crystal & symmetry & method & result \\
\hline
ZnSc$_2$Hf & P4/mmm & WC & density of states within about 0.2 eV of the Fermi energy 1.074 states/eV per atom; Fermi velocity averaged over the Fermi surface 2.218 10⁵ m/s \\
CdGaAsSe & R3m & WC & volume per atom 25.3 Å^3/atom \\